First-principles data

At the MACE-MPA-0 (machine-learned potential) level, InB₇P₆As₂ (P3m1) (remark: without LO-TO splitting) shows a top zone-centre optical mode of 543 cm-1.
At the SevenNet-l3i5+D3(BJ) (machine-learned potential) level, Na₂H₄InO₄F (P4/nmm) (remark: without LO-TO splitting) shows a top zone-centre optical mode of 3384 cm-1.